[HSE06] AcSF (space group P4/nmm, No. 129), F_i center: (-/+) level relative to the valence band maximum = 1.62 eV, (-/+) level's depth below the conduction band minimum = 1.30 eV
[PBE0] beta-Ga2O3 (space group C2/m, No. 12), (Ti_Ga + S_O) complex (remark: S_O–Ti_Ga(+5) may not be converged): (3+/5+) level relative to the valence band maximum = 1.35 eV
[HSE06] MgSe2O5 (space group Pbcn, No. 60), Va_O center, site 8d at 0.19 0.21 0.16 (remark: further charges may be stable): (+/2+) level relative to the valence band maximum = 1.34 eV, (+/2+) level's depth below the conduction band minimum = 3.05 eV, (0/+) level relative to the valence band maximum = 1.65 eV, (0/+) level's depth below the conduction band minimum = 2.75 eV
[PBE0] ferroelectric orthorhombic HfO2, (Zr_Hf + Ta_Hf) complex: (0/+) level relative to the valence band maximum = 5.06 eV, (-/0) level relative to the valence band maximum = 5.55 eV, (3-/-) level relative to the valence band maximum = 5.67 eV
[HSE06] BaCaO2 (space group Pnma), Cl on O's site, site 4c at 0.16 0.25 0.75 (remark: further charges may be stable): (0/+) level relative to the valence band maximum = 4.24 eV, (0/+) level's depth below the conduction band minimum = 0.03 eV
[r2SCAN with HSE06 band edges] IrSbP (space group P2_1/c, No. 14), C_P center (remark: further charges may be stable): (-/0) level relative to the valence band maximum = 0.01 eV, (-/0) level's depth below the conduction band minimum = 1.45 eV
[r2SCAN] wurtzite GaN (space group P6_3mc, No. 186), (Sn_Ga + Sn_Ga) complex: (+/2+) level relative to the valence band maximum = 2.39 eV
[r2SCAN+rVV10 with HSE06 band edges] ordered InAs0.5P0.5 (space group P-4m2, No. 115), C_P center: (-/0) level relative to the valence band maximum = 0.02 eV, (-/0) level's depth below the conduction band minimum = 0.86 eV